Computed values

According to HSE06@PBE, MgTaNbO6 in P-421m (-1.6% uniaxial strain along [001]) has a calculated minimum direct energy gap of 4.369 eV.